First-principles data

Task: estimate the r2SCAN+rVV10 result for Fr₂MnTiS₄ in No. 70.
Answer: ΔHf -1.49 eV/atom